{"compound": "4H-SiC", "system": "B–B complex (B_{C}–B_{Si}), 4H polytype, charge 0, Cs symmetry, local vibrational mode: the highest of 2, mostly of atoms other than the defect's B and B, in a phonon gap", "method": "r2SCAN", "remark": "its lab check passed, but had no case like this", "harmonic vibrational frequency [cm⁻¹]": 691, "harmonic frequency with both ¹¹B atoms of the defect replaced by ¹⁰B [cm⁻¹]": 693}
{"compound": "Si dangling bond backed by two O and one Si near the SiO2/Si(111) interface", "system": "1.4 Å into the amorphous SiO2 from interface 1, total charge 0, reaction: Si-H → bare Si + H in a nearby bond", "method": "RPBE + transition-state theory with a kT/h prefactor", "remark": "one path at one site in one model; the same calculation in HSE06 missed its lab check", "decadic logarithm of the forward rate constant in 1/s, corrected for zero-point energy, at 125 °C": -27.0, "decadic logarithm of the forward rate constant in 1/s, corrected for zero-point energy, at 400 °C": -10.5}
{"compound": "amorphous indium gallium oxide with an atomic In:Ga ratio of 2:1", "system": "Ga atom (bonded to 5 O; 3.13 Å from the defect) at interstitial H (charge +1; as a hydroxyl; nearest metals Ga at 2.5 Å, In at 2.7 Å, In at 2.8 Å, Ga at 3.1 Å and In at 3.1 Å)", "method": "HSE06 on r²SCAN geometries", "remark": "such values missed their lab check; a learned potential made the glass; includes a lasting rearrangement of the glass", "⁷¹Ga C_Q [MHz]": 12.8}
{"compound": "monoclinic ZrO2, space group P21/c", "system": "0% biaxial strain relative to the polar phase's (011) plane, lowest-energy orientation for this phase", "method": "r²SCAN+rVV10", "remark": "not checked against measurements", "energy relative to the polar orthorhombic Pca2_1 film [meV per formula unit]": 65.3}